{"compound": "HfZr2RhAu2Al3", "space_group": "Amm2", "method": "r²SCAN", "dip position in the reflection spectrum [nm]": 520, "reflectance at the dip [%]": 47}